Calculated properties

* gaseous NBr3, name: nitrogen tribromide: ωB97M-V//ωB97X-D3(BJ) change in cation energy upon geometry optimization from the neutral structure -0.71 eV, ΔE_relax (anion, neutral geometry → anion geometry) -0.84 eV
* gaseous SiMe3(OAc), name: (acetato)trimethylsilane: ωB97M-V//ωB97X-D3(BJ) change in cation energy upon geometry optimization from the neutral structure -1.15 eV
* gaseous WO2F, name: fluorodioxotungsten: ωB97M-V//ωB97X-D3(BJ) change in cation energy upon geometry optimization from the neutral structure -0.52 eV, ΔE_relax (anion, neutral geometry → anion geometry) -0.17 eV
* gaseous SeH, name: selenium monohydride: ωB97M-V//ωB97X-D3(BJ) change in cation energy upon geometry optimization from the neutral structure 0.00 eV, ΔE_relax (anion, neutral geometry → anion geometry) 0.00 eV
* gaseous SiF3(OAc), name: (acetato)trifluorosilane: ωB97M-V//ωB97X-D3(BJ) change in cation energy upon geometry optimization from the neutral structure -0.60 eV
* gaseous chd, name: 1,3-cyclohexadiene: ωB97M-V//ωB97X-D3(BJ) change in cation energy upon geometry optimization from the neutral structure -0.24 eV
* gaseous TiCp(OMe), name: (cyclopentadienyl)(methoxo)titanium: ωB97M-V//ωB97X-D3(BJ) change in cation energy upon geometry optimization from the neutral structure -0.14 eV
* gaseous Ni(CO)2(NCMe), name: (acetonitrile)dicarbonylnickel: ωB97M-V//ωB97X-D3(BJ) change in cation energy upon geometry optimization from the neutral structure -0.54 eV
* gaseous AlCl2(AsH3), name: (arsine)dichloroaluminium: ωB97M-V//ωB97X-D3(BJ) change in cation energy upon geometry optimization from the neutral structure -1.16 eV, anion relaxation energy, E(relaxed) − E(at neutral geometry), for an anion in loosely bound fragments -0.93 eV
* gaseous GaF3(NHMe2), name: (dimethylamine)trifluorogallium: ωB97M-V//ωB97X-D3(BJ) cation ΔE_relax (neutral geometry → loosely bound fragments) -2.28 eV
* gaseous NbF2, name: niobium difluoride: ωB97M-V//ωB97X-D3(BJ) change in cation energy upon geometry optimization from the neutral structure -0.15 eV, ΔE_relax (anion, neutral geometry → anion geometry) -0.05 eV
* gaseous SnCl2(thf), name: dichloro(tetrahydrofuran)tin: ωB97M-V//ωB97X-D3(BJ) change in cation energy upon geometry optimization from the neutral structure -0.55 eV
* gaseous AlCl3(AsH3), name: (arsine)trichloroaluminium: ωB97M-V//ωB97X-D3(BJ) (remark: DFT may falsely share the charge between the ion's pieces) cation ΔE_relax (neutral geometry → loosely bound fragments) -1.21 eV
* gaseous P(NMe2)2, name: bis(dimethylamido)phosphorus: ωB97M-V//ωB97X-D3(BJ) change in cation energy upon geometry optimization from the neutral structure -0.71 eV
* gaseous Sr(allyl), name: (allyl)strontium: ωB97M-V//ωB97X-D3(BJ) change in cation energy upon geometry optimization from the neutral structure -0.07 eV, ΔE_relax (anion, neutral geometry → anion geometry) -0.08 eV
* gaseous TeH(iPr), name: hydrido(isopropyl)tellurium: ωB97M-V//ωB97X-D3(BJ) change in cation energy upon geometry optimization from the neutral structure -0.04 eV
* gaseous MoCl2I, name: dichloroiodomolybdenum: ωB97M-V//ωB97X-D3(BJ) change in cation energy upon geometry optimization from the neutral structure -0.20 eV, ΔE_relax (anion, neutral geometry → anion geometry) -0.65 eV
* gaseous Mn(MeCp)(CO)3, name: tricarbonyl(methylcyclopentadienyl)manganese: ωB97M-V//ωB97X-D3(BJ) change in cation energy upon geometry optimization from the neutral structure -0.44 eV
* gaseous BrNO, name: nitrosyl bromide: ωB97M-V//ωB97X-D3(BJ) change in cation energy upon geometry optimization from the neutral structure -0.62 eV, anion relaxation energy, E(relaxed) − E(at neutral geometry), for an anion in loosely bound fragments -0.92 eV
* gaseous PtO(OH)2, name: dihydroxooxoplatinum: ωB97M-V//ωB97X-D3(BJ) change in cation energy upon geometry optimization from the neutral structure -0.17 eV, ΔE_relax (anion, neutral geometry → anion geometry) -1.30 eV
* gaseous InI, name: indium monoiodide: ωB97M-V//ωB97X-D3(BJ) (remark: the ion may have a lower form) change in cation energy upon geometry optimization from the neutral structure 0.02 eV
* gaseous Ru(EtCp)(CO), name: carbonyl(ethylcyclopentadienyl)ruthenium: ωB97M-V//ωB97X-D3(BJ) change in cation energy upon geometry optimization from the neutral structure -0.26 eV, ΔE_relax (anion, neutral geometry → anion geometry) -0.19 eV
* gaseous SiF(NMe2), name: (dimethylamido)fluorosilicon: ωB97M-V//ωB97X-D3(BJ) change in cation energy upon geometry optimization from the neutral structure -0.46 eV
* gaseous SbS, name: antimony monosulfide: ωB97M-V//ωB97X-D3(BJ) change in cation energy upon geometry optimization from the neutral structure -0.06 eV, ΔE_relax (anion, neutral geometry → anion geometry) -0.14 eV
* gaseous MnBr3, name: manganese tribromide: ωB97M-V//ωB97X-D3(BJ) (remark: spin-contaminated) cation energy change on optimisation from the neutral molecule's geometry (cation isomerises) -0.98 eV
* gaseous Mo(C6H6)2, name: bis(benzene)molybdenum: ωB97M-V//ωB97X-D3(BJ) change in cation energy upon geometry optimization from the neutral structure -0.02 eV
* gaseous Te(iPr), name: isopropyltellurium: ωB97M-V//ωB97X-D3(BJ) (remark: a structure keeps a stray imaginary mode) change in cation energy upon geometry optimization from the neutral structure -0.03 eV, ΔE_relax (anion, neutral geometry → anion geometry) -0.04 eV
* gaseous GaMe2(tBu), name: (tert-butyl)dimethylgallium: ωB97M-V//ωB97X-D3(BJ) change in cation energy upon geometry optimization from the neutral structure -0.95 eV
* gaseous C6H5I, name: iodobenzene: ωB97M-V//ωB97X-D3(BJ) change in cation energy upon geometry optimization from the neutral structure -0.12 eV
* gaseous HfH(vinyl)3, name: hydridotrivinylhafnium: ωB97M-V//ωB97X-D3(BJ) cation energy change on optimisation from the neutral molecule's geometry (cation isomerises) -3.28 eV
* gaseous La(vinyl)Cl2, name: dichloro(vinyl)lanthanum: ωB97M-V//ωB97X-D3(BJ) cation energy change on optimisation from the neutral molecule's geometry (cation isomerises) -1.20 eV, ΔE_relax (anion, neutral geometry → anion geometry) -0.14 eV
* gaseous ZnEt2(NCMe), name: (acetonitrile)diethylzinc: ωB97M-V//ωB97X-D3(BJ) change in cation energy upon geometry optimization from the neutral structure -0.82 eV